Al6Pd5Ni (Immm)
functional: DFT (r2SCAN)
volume per atom: 13.8 A^3/atom